r2SCAN+D4 gives monoclinic CN2S2Cl2 [C2/m] a cell volume per atom of 21.9 Å3/atom.